PET-OMAD-S (machine-learned potential) run on rhombohedral Ga6Ge5 in R-3c, neutral missing Ge atom (V_{Ge}) (6-fold site), 44-atom supercell, Ga-rich conditions finished: defect formation energy = 1.20 eV
r²SCAN+SOC run on trigonal Sr3NbAl2O9 in P-3m1, neutral Sr antisite on the Al site (Sr_{Al}), 45-atom cell, μi = μi(pure element) (remark: doubtful: this method may have relaxed the cell to another structure than the given one) finished: defect formation energy = 7.83 eV